Calculated properties

Task: estimate the DFT (r2SCAN) result for a Zn atom (bonded to 5 O; to 6 O without the defect; 2.43 Å from the defect) at an O vacancy (charge +2; the missing O was bonded to 2 In, 1 Ga and 1 Zn; nearest metals In at 2.3 Å, Zn at 2.4 Å, In at 2.5 Å, Ga at 2.8 Å and Zn at 3.3 Å) in InGaZnO4 (amorphous) (remark: such values missed their lab check; a learned potential made the glass).
Answer: quadrupole coupling C_Q of ⁶⁷Zn 16.5 MHz and field-gradient asymmetry η 0.30